{"compound": "RuIr₄", "space_group": "I4/m, #87", "system": "(110)-oriented surface, 8.5-Å-thick slab", "method": "optB88-vdW", "D(E) averaged from about 0.2 eV below to about 0.2 eV above E_F [states/eV per atom]": 1.246}